Computed values

When hole-type charge carriers in rocksalt calcium sulfide (Fm-3m) is calculated with r2SCAN + SOC, the S (900 K, doping 1e+18 cm⁻³) is 709 uV/K, the S (900 K, doping 1e+19 cm⁻³) is 511 uV/K, the S (900 K, doping 1e+20 cm⁻³) is 317 uV/K and the S (900 K, doping 1e+21 cm⁻³) is 147 uV/K.
We ran r2SCAN + SOC on n-type conduction in AgTeO3 (P21/m) and found that its S (900 K, doping 1e+18 cm⁻³) is -696 uV/K, its S (900 K, doping 1e+19 cm⁻³) is -498 uV/K, its S (900 K, doping 1e+20 cm⁻³) is -300 uV/K and its S (900 K, doping 1e+21 cm⁻³) is -110 uV/K.
We ran HSE06 + SOC on electrons in Zr2Pd2AlSb (I-42d) and found that its S (900 K, doping 1e+18 cm⁻³) is -346 uV/K, its S (900 K, doping 1e+19 cm⁻³) is -450 uV/K, its S (900 K, doping 1e+20 cm⁻³) is -288 uV/K and its S (900 K, doping 1e+21 cm⁻³) is -116 uV/K.
We ran HSE06 + SOC on n-type conduction in CaP2 (P21/c) and found that its S (900 K, doping 1e+18 cm⁻³) is -712 uV/K, its S (900 K, doping 1e+19 cm⁻³) is -515 uV/K, its S (900 K, doping 1e+20 cm⁻³) is -320 uV/K and its S (900 K, doping 1e+21 cm⁻³) is -145 uV/K.
When electrons in SrPdF6 (R-3) is calculated with r2SCAN + SOC (remark: The electrons are so heavy that they may hop rather than move in bands, which the calculation assumes), the S (900 K, doping 1e+18 cm⁻³) is -864 uV/K, the S (900 K, doping 1e+19 cm⁻³) is -666 uV/K, the S (900 K, doping 1e+20 cm⁻³) is -467 uV/K and the S (900 K, doping 1e+21 cm⁻³) is -268 uV/K.
When hole-type charge carriers in C16H16CdO10S (C2) is calculated with r2SCAN + SOC (remark: The holes are so heavy that they may hop rather than move in bands, which the calculation assumes), the S (900 K, doping 1e+18 cm⁻³) is 734 uV/K, the S (900 K, doping 1e+19 cm⁻³) is 536 uV/K, the S (900 K, doping 1e+20 cm⁻³) is 336 uV/K and the S (900 K, doping 1e+21 cm⁻³) is 120 uV/K.
When hole-type charge carriers in ZnInGaTe2Se2 (C2) is calculated with r2SCAN + SOC, the S (900 K, doping 1e+18 cm⁻³) is 616 uV/K, the S (900 K, doping 1e+19 cm⁻³) is 421 uV/K, the S (900 K, doping 1e+20 cm⁻³) is 243 uV/K and the S (900 K, doping 1e+21 cm⁻³) is 120 uV/K.
We ran r2SCAN + SOC on electrons in Hf7ZrO16 (P-1) and found that its S (900 K, doping 1e+18 cm⁻³) is -717 uV/K, its S (900 K, doping 1e+19 cm⁻³) is -519 uV/K, its S (900 K, doping 1e+20 cm⁻³) is -321 uV/K and its S (900 K, doping 1e+21 cm⁻³) is -130 uV/K.